Simulation summary

| formula | symmetry | case | theory | remark | net moment [μB/atom] | measured |
|---|---|---|---|---|---|---|
| cubic Eu3BaO4 | Pm-3m | - | HSE | - | 2.6 | - |
| tetragonal FeMnCaAs2 | I-4m2 | (100) slab, 5.7 Å thick film | LDA | - | 0.9 | - |
| orthorhombic perovskite MnCaO3 | - | - | GGA-PBEsol | not the ground state | 0.6 | - |
| tetragonal Fe2As | P4/nmm | (001) slab, 11.5 Å thick film | GGA-PBEsol | - | 1.1 | - |
| Mn3Ge | Pm-3m | - | AM05 | - | 1.3 | Mn3Ge (D0_22, I4/mmm): saturation moment per atom 0.23 μB (298 K, composition Mn3.4Ge) |
| rhombohedral MnCdSeTe | R3m | (11-20) slab, 4.4 Å thick film | GGA-PBEsol | not the ground state | 1.2 | - |
| monoclinic Co4Fe | C2/m | (100) slab, 7.1 Å thick film | GGA-PBEsol | - | 1.8 | - |
| tetragonal Fe2CsAs2 | I4/mmm | (101) slab, 7.2 Å thick film | PW91 | - | 0.7 | - |